Crystal; System; Functional; Remark; Energy of the transition state less that on the clean surface, both relative to the gas [eV]
the reaction Ru(Me-amd)2(CO)2* → Ru(Me-amd)2(CO)* + CO* on Ru(0001) precovered with 5.0 H per nm²; 1.59 nm² cell, Me-amd: N,N'-dimethylacetamidinate; r2SCAN+rVV10//rev-vdW-DF2; "the same calculation in rev-vdW-DF2 missed its lab check on clean surfaces' barriers; the search may have missed a lower arrangement of the layer; the clean surface was searched harder than the layer"; 0.16